Simulation summary

Within DFT-HSE06, potassium lithium indium antimonide (K₂LiInSb₂) (Ibam) is found to have a theoretical direct band gap of 0.98 eV.